{"compound": "LaPRh", "space_group": "No. 109", "method": "r2SCAN", "bulk resistivity × MFP, c direction [10⁻¹⁶ Ω m²]": 28.76}
{"compound": "BiIn2Pt4SbTi4", "space_group": "No. 82", "system": "uniaxially strained by +1.5% along [110]", "method": "r2SCAN", "remark": "without LO-TO splitting", "highest Γ-point phonon frequency [1/cm]": 256}
{"compound": "B2Ga2InP5", "space_group": "No. 160", "system": "under 1.5 GPa", "method": "HSE06", "calculated smallest direct gap [eV]": 1.086}
{"compound": "cubic BaFeO3", "space_group": "Pm-3m", "system": "at 3 GPa", "method": "HSE06", "lowest zone-center optical phonon frequency (negative if imaginary) [1/cm]": 166.2}
{"compound": "Hf5Ni3", "space_group": "No. 123", "method": "vdW-DF3-opt2", "electronic density of states near the Fermi level (within about 0.2 eV) [states/eV per atom]": 0.913}
{"compound": "Ag4ScY", "space_group": "No. 65", "method": "PBEsol", "enthalpy of formation [eV per atom]": -0.33}
{"compound": "Ag2BaMgO8V2", "space_group": "No. 147", "system": "uniaxial ε_[1-100] = +2.25%, ε⊥ = 0", "method": "HSE12s", "calculated energy gap [eV]": 4.63}
{"compound": "BrI5IrLiRb2", "space_group": "No. 8", "method": "LDA", "calculated energy gap [eV]": 1.31}
{"compound": "AgCuHgGeSe4", "space_group": "I-4", "system": "-0.5% biaxial strain in the (100) plane", "method": "PBEsol", "calculated energy gap [eV]": 0.00}
{"compound": "Al2SrY", "space_group": "No. 225", "method": "TPSS", "average volume per atom [A^3/atom]": 26.1}
{"compound": "hcp Au", "method": "BEEF-vdW", "lowest zone-center optical phonon frequency (negative if imaginary) [1/cm]": 39.54}
{"compound": "NbNiSn", "space_group": "No. 216", "method": "r2SCAN", "enthalpy of formation [eV per atom]": -0.19}